{"formula": "Mn5Fe2S8", "sg": "Cm", "xc": "r²SCAN", "B_0 [GPa]": 45}
{"formula": "CuFeMn2N", "sg": "No. 123", "xc": "r²SCAN", "average volume per atom [Å3/atom]": 11.7}